Calculated properties

tantalum vanadium germanide (Ta3V7Ge6) (P-62m); r2SCAN; lattice constant a 7.390 angstrom; c 4.952 angstrom
Ba-Bi compound BaBi3 (Pm-3m), Sb substituting for Bi (Sb_Bi), 1/24 substitution; r2SCAN; lattice constant a 5.134 angstrom; mean dopant-site bond length (CN = 12) 3.621 angstrom; volume change per atom -0.378 %
indium gallium aluminum arsenide (In2GaAl3As6) (P1), Ge substituting for Ga (Ge_Ga), 1/4 substitution; r2SCAN; lattice constant a 4.123 angstrom; lattice constant b 8.239 angstrom; c 9.208 angstrom; mean dopant-site bond length (CN = 4) 2.538 angstrom; volume change per atom 0.676 %
Ta-W compound TaW3 (P4/mmm), Ti substituting for W (Ti_W) (next to 8 W), 1/24 substitution; r2SCAN; lattice constant a 4.518 angstrom; c 3.195 angstrom; mean dopant-site bond length (CN = 8) 2.785 angstrom; volume change per atom -0.039 %
Sc-Hf-Zr compound ScHfZr6 (Amm2), vanadium substituting for Hf, 1/4 substitution; r2SCAN; lattice constant a 5.102 angstrom; lattice constant b 6.478 angstrom; c 11.18 angstrom; mean dopant-site bond length (CN = 12) 3.143 angstrom; volume change per atom -1.336 %
delafossite CuGaO2, Nb substituting for Ga (Nb_Ga), 25% Nb doping; PBEsol; lattice constant a 3.068 angstrom; c 17.00 angstrom; mean dopant-site bond length (CN = 6) 2.094 angstrom; volume change per atom 6.001 %
gallium telluride (Ga2Te5) (I4/m), Mo substituting for Te (Mo_Te) (4-fold site), 1/20 substitution; r2SCAN; lattice constant a 8.129 angstrom; c 6.913 angstrom; mean dopant-site bond length (CN = 4) 2.867 angstrom; volume change per atom -0.617 %
ordered KNaSe0.5Te0.5 (P4mm), As substituting for Te (As_Te), 1/8 substitution; r2SCAN; lattice constant a 4.868 angstrom; c 8.020 angstrom; mean dopant-site bond length (CN = 9) 3.312 angstrom; volume change per atom -0.687 %
zirconium aluminum nitride (Zr3AlN2) (P6_3/mmc), O substituting for N (O_N), 1/12 substitution; r2SCAN; lattice constant a 3.223 angstrom; c 19.85 angstrom; mean dopant-site bond length (CN = 6) 2.335 angstrom; volume change per atom -0.038 %
Mg-Sc-Cu compound Mg3Sc4Cu (P4/mmm); r2SCAN; lattice constant a 3.316 angstrom; c 15.85 angstrom
Cr-Pt-Pd compound CrPtPd6 (P4/mmm), Ag substituting for Pt (Ag_Pt), 1/4 substitution; r2SCAN; lattice constant a 5.521 angstrom; c 3.919 angstrom; mean dopant-site bond length (CN = 12) 2.794 angstrom; volume change per atom 0.372 %
Y-Co-Ga compound Y2Co2Ga (C2/m), Pb substituting for Ga (Pb_Ga), 1/6 substitution; PBEsol; lattice constant a 3.717 angstrom; lattice constant b 13.05 angstrom; c 3.844 angstrom; mean dopant-site bond length (CN = 2) 2.758 angstrom; volume change per atom 1.944 %